chalcopyrite zinc germanium phosphide(100) (I-42d, No. 122) by r2SCAN+rVV10 -> surface formation energy 1.13 J/m²
Ta3Ru4Cu(011) (Pmmm, No. 47) by r2SCAN -> surface formation energy 2.74 J/m²
Er5Ge3C(0001) (P63/mcm, No. 193) by r2SCAN -> surface formation energy 1.08 J/m²
ThPdSi (I41md), (112) surface by r2SCAN -> surface formation energy 1.28 J/m²
chalcopyrite silver indium telluride(100) by r2SCAN (remark: perhaps lowered by a distortion) -> surface formation energy 0.37 J/m²
LaNi4Zn8(310) (I4/mmm, No. 139), nonmagnetic calculation by r2SCAN -> surface formation energy 1.32 J/m²
TaZn3 (Pm-3m), (110) surface by PBEsol -> surface formation energy 2.31 J/m²
La2Ru3Ga9(010) (Cmcm, No. 63) by r2SCAN -> surface formation energy 1.31 J/m²
TiMoTc(031) (Cmcm, No. 63) by r2SCAN+rVV10 -> surface formation energy 3.50 J/m²
12R-Cs2NaFeF6(01-12) by r2SCAN+U -> surface formation energy 0.30 J/m²
ordered Hg0.5Zn0.5Se(103) (I-42d, No. 122) by r2SCAN -> surface formation energy 0.39 J/m²
La2SbO2(101) (I4/mmm, No. 139) by r2SCAN -> surface formation energy 0.61 J/m²